Calculations on BaCa$_3$Te$_4$ (barium calcium telluride) (Cmmm, orthorhombic) with SevenNet-l3i5+D3(BJ) (machine-learned potential) (remark: without LO-TO splitting) yield a highest optical phonon frequency at Γ of 195 cm-1.